Crystal  Symmetry  Theory  Volume [Å³ per atom]
Y3RuGa3Ge2  P-62m  DFT-r2SCAN  19.7
La4Co2Zn2Cd  P2/m  MACE-MPA-0 (machine-learned potential)  24.5
InAl5  P4/mmm  SevenNet-0 (machine-learned potential)  18.3
Zn2Cd3HgS4Se2  P1  DFT-PBEsol  23.9
D03 WTa3  -  DFT-r2SCAN  17.4
Pd3In  P63/mmc  DFT-PBEsol  15.7
VPd5  Cmmm  DFT-PBEsol  14.2
Pt10CuAg  Cm  DFT-PBEsol  14.9
Sc5Pd4Al  P4/mmm  DFT-PBEsol  17.8
Al4PAsSb2  P3m1  DFT-HSE06  25.4
Nb4WGe3  I4/mcm  PET-OMat-S (machine-learned potential)  16.6
LiCuNb2Se6  R3  DFT-r2SCAN  21.6